Zr2NbN3 in No. 164, +2% (0001) biaxial strain; PBE; theoretical band gap: 0.00 eV
KNiPS4 in No. 136, +3% (001) biaxial strain; r2SCAN; strain normal to the (001) plane: -2.163 %